DFT (PBEsol) gives the band of the rock of CH3 bonded to Si (mixed with the antisymmetric Si-C stretch of CH3 bonded to Si; the 3rd highest in wavenumber of 3 such; 3 modes per cell) at the reacting site after the step SiMe3Cl → SiMe3* + Cl* on clean silicon (100) surface with p(2×2) dimer buckling (lateral cell size 1.2 nm²) (remark: not checked against measurements; the product may have lower forms) an absolute IR intensity A per cell (E-field perpendicular to the surface) of 0.4 km/mol.

rev-vdW-DF2 gives the band of the symmetric C-H stretch of CH2 bonded to two C (mixed with the symmetric C-H stretch of CH2 bonded to C and Si; one mode per cell) at the reacting site after the step O-H* + Si(nPr)Cl3 → O-Si(nPr)Cl2* + HCl on amorphous SiO2 with 4.1 OH/nm² (lateral cell size 1.5 nm²) (remark: not checked against measurements; one small patch, and a learned potential made the glass; the product may have lower forms) an absolute IR intensity A per cell (E-field perpendicular to the surface) of 1.0 km/mol.